First-principles data

crystal & space group & system & theory & result \\
\hline
monoclinic GaNa₂IO₆ & P2₁/c, no. 14 & - & HSE & calculated minimum direct band gap 2.87 eV \\
orthorhombic Zr₃CrN₆ & Cmc2₁, no. 36 & neutral Va_N & r²SCAN & net magnetic moment of the vacancy supercell relative to the pristine supercell 3 μB \\